Computed values

At the r²SCAN level, the (213) surface of Ni12Cu2Al13Ge2 [P4/m] (no spin) shows an E_vac − E_F of 4.8 eV. According to r²SCAN, the (11-20) surface of TcBe3 [P63/mmc] has an E_vac − E_F of 5.1 eV. At the r2SCAN+rVV10 level, a (201) slab of Ni3 Th1 [Pmma] (nonmagnetic calculation) shows an E_vac − E_F of 3.7 eV. At the r²SCAN level, a (221) slab of Ag3 Pt1 [Pm-3m] shows an E_vac − E_F of 4.6 eV. According to r²SCAN, a (021) slab of Ge1 Sn1 Y1 [Cmcm] has an E_vac − E_F of 4.4 eV. At the r²SCAN level, a (112) slab of Al1 Pt5 Y1 [P4/mmm] shows an E_vac − E_F of 4.7 eV. At the r²SCAN level, a (116) slab of Al2 Ru3 Ti6 Zn1 [I4/mmm] shows an E_vac − E_F of 4.3 eV. At the r²SCAN level, a (211) slab of K2 Na13 [P42/mnm] shows an E_vac − E_F of 2.5 eV.